r²SCAN gives hexagonal CsNiCl3 (cesium nickel trichloride) (space group P63/mmc) (uniaxial strain ∥ [0001]: +1.2%) a highest spin magnetic moment among all atomic sites of 1.580 Bohr magnetons, an energy difference ΔE with respect to the unstrained lattice of 0.555 meV per atom and a uniaxial stress (+ tensile, − compressive) of 0.697 GPa. Measurements on unstrained CsNiCl3 (P63/mmc) find an ordered moment of 1.04 μB (for Ni, neutron scattering).

r²SCAN gives 1T-vanadium(IV) telluride (space group P-3m1) a net spin moment of 0.5 μ_B/atom.

DFT-LDA predicts that a 2D sheet of Ti2Te2P has a density of states within about 0.2 eV of the Fermi energy of 0.469 states/eV per atom.

SevenNet-0 (machine-learned potential) predicts that orthorhombic vanadium tantalum niobium oxide (V2TaNbO8) (space group Immm) (uniaxially strained by +1.6% along [001], zero transverse strain) has an energy difference ΔE with respect to the unstrained lattice of 1.556 meV per atom and a uniaxial stress (+ tensile, − compressive) of 2.787 GPa.

GGA-PBEsol predicts that BAlSbAs (space group Cm) has an E_rel (reference: Pm ordering, 50% unlike pairs) of -38.62 meV per atom.

PET-OMat-S (machine-learned potential) gives delta-TiCu (space group P4/mmm) (uniaxial strain ∥ [100]: +2.4%) an energy difference ΔE with respect to the unstrained lattice of -2.216 meV per atom and a uniaxial stress (+ tensile, − compressive) of -1.234 GPa.

PBE0@PBE gives monoclinic LiCaHSnO4 (space group P21) a calculated lowest direct band-gap energy E_dir of 5.116 eV.

GGA-PBEsol gives monoclinic intermetallic Cu3Al2 (space group C2/m) a mean atomic volume of 13 A^3/atom.

PBE0 predicts that In2Ga2P2SbAs (space group P1) (remark: doubtful: it includes the strain energy of another functional's geometry) has an E_rel (reference: Pm ordering, 62% unlike pairs) of 11.09 meV per atom.

r²SCAN predicts that trigonal manganese zinc selenide (MnZnSe2) (space group P3m1) (-2.4% equibiaxial strain in (11-20)) has a net spin moment of 1.2 μ_B/atom.

GGA-PBEsol gives a 2D sheet of AsCl3 (arsenous chloride) a mean nearest-neighbour distance of 2.495 Å, a vertical height h between the lowest and highest atoms of 2.891 Å, a length of lattice vector a of 6.293 Å and a mean distance d_avg of the 6 nearest atoms from the As site of 2.495 Å.

DFT-LDA predicts that trigonal AlBNP (space group P3m1) (-1% equibiaxial strain in (0001)) has a lowest ω_opt(Γ) (< 0 if imaginary) of 185.8 cm-1.